At the PET-OMAD-S (machine-learned potential) level, half-Heusler ScNiSb shows a bulk modulus of 108 GPa.
At the PET-OMAD-S (machine-learned potential) level, KCsMg₂As₂ (potassium cesium magnesium arsenide) [P4mm] shows a bulk modulus of 21 GPa.